Simulation summary

## Al₅Rh₃ (Fmm2, #42)
r2SCAN results
formation energy from the elements: -0.7 eV per atom